adsorbate-free Ti (0001) facet, Si atom (in C6H12NSi2; bonded to N and 3 C; one of 2 alike) of reacted SiMe3(NHSiMe3) (split into C6H12NSi2 (on Ti) and 7 × H (on Ti)), adsorbate coverage of 0.84 per nm² by r²SCAN on r²SCAN+rVV10 geometries (remark: other products may be lower) -> ground-state QTAIM charge of Si 2.83 e, Q_Bader of Si (final state, incl. core-hole charge) 2.07 e, adsorbate Bader electron gain in the core-hole state (overstates charge transfer) 0.66, peak-to-peak variation of the initial-state silicon 2p3/2 shift among like atoms 0.09 eV
4H-SiC, Mg(Si)-N(C) associate, polytype 4H, defect charge -1, positions: Si (4-fold C coordination, 1.88-1.89 Å) and C (4-fold Si coordination, 1.88-1.90 Å) by DFT (r2SCAN) -> mean QTAIM charge q(Si) of 3 atoms 2.3 Å from the centre of the defect 2.79 e, mean QTAIM charge q(C) of 3 atoms 2.6 Å from the centre of the defect -2.76 e, mean QTAIM charge q(C) of 2 atoms 3.2 Å from the centre of the defect -2.73 e, mean QTAIM charge q(Si) of 3 atoms 3.3 Å from the centre of the defect 2.74 e, mean QTAIM charge q(C) of 2 atoms 3.6 Å from the centre of the defect -2.74 e, mean QTAIM charge q(C) of 2 atoms 3.8 Å from the centre of the defect -2.74 e
zircon (ZrSiO4), F(O)-v(O) associate, defect charge of -1 by DFT (r2SCAN) -> Bader partial charge q on one silicon atom lying 1.4 Å from the defect center 1.12 e, Bader partial charge q on one zirconium atom lying 1.9 Å from the defect center 2.52 e, mean QTAIM charge q(O) of 4 atoms 2.5 Å from the centre of the defect -1.48 e, mean QTAIM charge q(O) of 2 atoms 3.1 Å from the centre of the defect -1.50 e, Bader partial charge q on one zirconium atom lying 3.1 Å from the defect center 2.37 e, Bader partial charge q on one zirconium atom lying 3.3 Å from the defect center 2.75 e
hydroxylated ZnO(10-10) surface of wurtzite with 3.0 terminal OH, 3.0 bridging OH and 3.0 H2O molecules per nm², Si atom (in C3H9Si; bonded to 3 C, and to O of the surface) of reacted SiMe3Cl (split into C3H10OSi (with OH from the slab, with no bond to the surface) and Cl (on Zn)), adsorbate coverage of 0.75 per nm² by r²SCAN on r²SCAN+rVV10 geometries (remark: other products may be lower) -> ground-state QTAIM charge of Si 2.90 e, Q_Bader of Si (final state, incl. core-hole charge) 2.14 e, adsorbate Bader electron gain in the core-hole state (overstates charge transfer) 0.23
ZB InP, N(P)-Si(In) associate, charge +1, atom: Si with 1 N at 1.79 Å and 3 P at 2.34 Å, part of the defect by DFT (r2SCAN) -> Si Bader charge q (ground state) 2.10 e
monoclinic ZrO2(-111) hydroxylated to 4.5 bridged OH groups/nm², Si atom (bonded to C and 2 Cl, and to 2 O of the surface) of intact adsorbed Si(nPr)Cl3, adsorbate coverage of 0.75 per nm² by r²SCAN on r²SCAN+rVV10 geometries (remark: partly dissociated, with a bond stretched by over 18%; at best metastable, as a reacted form is lower; a bond of the surface opens) -> ground-state QTAIM charge of Si 2.90 e, Q_Bader of Si (final state, incl. core-hole charge) 2.26 e, adsorbate Bader electron gain in the core-hole state (overstates charge transfer) 0.42
OsAl (space group Pm-3m), Si diffusion by exchange with a vacancy, substitutional on the Al site, paired with V_Al by DFT (r2SCAN) -> net Bader charge of the Si atom in the transition state 0.98 e, magnetic moment of Si at the transition state 0 μB, relaxation volume at the saddle point -0.8 Å3, minimum Si-Os distance at the transition state 2.51 angstrom, minimum Si-Al distance at the transition state 2.99 angstrom
NbAl3 (space group I4/mmm), point defect Si(Nb) by DFT (r2SCAN) -> Bader charge on Si -2.42 e, Si magnetic moment 0 μB, relaxation volume ΔV_rel 4.8 Å3, closest Si-Al contact 2.57 angstrom
fluorinated β-Ga2O3(010) with 2.9 terminal F and 8.7 μ-F per nm², Si atom (in C3H9Si; bonded to 3 C, and to F of the surface) of reacted SiMe3Cl (split into C3H9Si (on F) and Cl (on Ga)), adsorbate coverage of 0.73 per nm² by r²SCAN on r²SCAN+rVV10 geometries (remark: the surface is metastable, as it has a lower form; other products may be lower) -> ground-state QTAIM charge of Si 2.88 e, Q_Bader of Si (final state, incl. core-hole charge) 2.09 e, adsorbate Bader electron gain in the core-hole state (overstates charge transfer) 0.17
pristine (10-10) facet of β-phase Si3N4, surface Si atom (bonded to 3 N, and to N of the adsorbate; 0.4 Å above the adsorbate-free surface's top heavy atom; one of 2 alike) beside intact adsorbed Hf(NMe2)4, adsorbate coverage of 0.76 per nm² by r²SCAN on r²SCAN+rVV10 geometries (remark: at best metastable, as a reacted form is lower; a bond of the surface opens) -> ground-state QTAIM charge of Si 3.07 e, Q_Bader of Si (final state, incl. core-hole charge) 3.01 e
Mo(110)/a-SiO2/Mo(110) MIM structure with 1.8 added oxygen atoms per nm², Si atom (bonded to 4 O at 1.57 to 1.67 Å; 3.0 Å from the defect's centre; 4.5 Å into the amorphous SiO2 from the electrode's outer plane) at Mg on Si's site (3.2 Å into the amorphous SiO2 from the electrode's outer plane) in a stack by DFT (r2SCAN) (remark: one small model of the interface; the stack has a lower, rebuilt form; includes a wider rearrangement of the stack) -> ground-state QTAIM charge of Si 3.35 e, increase in electron population on the core-hole atom from states within about 1 eV of the Fermi energy 0.00
Si atom dissolved interstitially in amorphous Zr41Si11N48, largest interstitial voids as initial sites, relaxed, arithmetic mean over sites by DFT (r2SCAN) (remark: a learned potential made the glass) -> Bader charge of Si at rest 0.28 e, Si Bader volume at the local minimum 17.4 Å3, on-site magnetic moment of silicon in its relaxed configuration 0 μB, nearest-neighbor distance of Si in the relaxed structure 2.07 angstrom
monoclinic HfO2 (space group P21/c), Si(Hf)-Cu(i) associate, charge -1, atom: Si with 3 O at 1.68 to 1.73 Å and 1 Cu at 2.16 Å, part of the defect by DFT (r2SCAN) -> Si Bader charge q (ground state) 2.12 e
α-cristobalite SiO2(101) surface with 4.9 F atoms per nm², surface Si atom (bonded to F and 3 O, and to N of the adsorbate; 1.2 Å below the adsorbate-free surface's top heavy atom) beside reacted Zr(NMe2)4 (split into C6H18FN3Zr (with F from the slab, on O and Si) and C2H6N (on Si)), adsorbate coverage of 0.61 per nm² by r²SCAN on r²SCAN+rVV10 geometries (remark: other products may be lower) -> ground-state QTAIM charge of Si 3.23 e, Q_Bader of Si (final state, incl. core-hole charge) 3.38 e
Ru(0001)-p(2×2)-O (θ = 1/4, hcp sites), Si atom (bonded to 4 Br, and to O of the surface) of intact adsorbed SiBr4, adsorbate coverage of 0.99 per nm² by r²SCAN on r²SCAN+rVV10 geometries (remark: at best metastable, as a reacted form is lower) -> ground-state QTAIM charge of Si 2.49 e, Q_Bader of Si (final state, incl. core-hole charge) 1.47 e, adsorbate Bader electron gain in the core-hole state (overstates charge transfer) 1.07
clean (010) face of orthorhombic NiSi (Pnma, shortest axis b), Si atom (bonded to 3 H and N, and to 2 Ni of the surface) of intact adsorbed SiH3(NMe2), adsorbate coverage of 0.89 per nm² by r²SCAN on r²SCAN+rVV10 geometries (remark: the thin slab distorts; the surface is metastable, as it has a lower form) -> ground-state QTAIM charge of Si 2.21 e, Q_Bader of Si (final state, incl. core-hole charge) 1.13 e, adsorbate Bader electron gain in the core-hole state (overstates charge transfer) 1.04
amorphous Si2N2O with 1.7 NH2, 3.4 OH and 3.4 NH per nm², surface Si atom (bonded to O and 3 N, and to O of the adsorbate; 2.0 Å below the adsorbate-free surface's top heavy atom) beside intact adsorbed MeCHO, coverage 0.85 per nm² by r²SCAN on r²SCAN+rVV10 geometries (remark: one small patch, and a learned potential made the glass; the surface is metastable, as it has a lower form; at best metastable, as a reacted form is lower) -> ground-state QTAIM charge of Si 3.13 e, Q_Bader of Si (final state, incl. core-hole charge) 3.07 e